Calculations on a neutral missing oxygen atom in Ag2PdO2 (C2/m) (35-atom supercell, referenced to the pure elements) with HSE06 hybrid DFT (remark: doubtful: it includes the strain energy of another functional's geometry) yield a formation energy of 1.4 eV.